Calculated properties

CdMgTe2 in #123 / DFT-PBEsol / density of states within about 0.2 eV of the Fermi level: 0.265 states/eV per atom / mean Fermi velocity: 4.290 10⁵ m/s
zincblende GaBi, [110] axis strained uniaxially by -0.5% / rSCAN / density of states within about 0.2 eV of the Fermi level: 0.060 states/eV per atom
Hf3TiS8 in P2/m / DFT (LDA) (remark: doubtful: it includes the strain energy of another functional's geometry) / formation energy: -1.62 eV/atom
InGaAl2P4 in #156, P3m1 atomic arrangement with 30% mixed pairs / DFT-PBEsol / energy relative to the P3m1 order with 40% unlike pairs: 0.054 meV/atom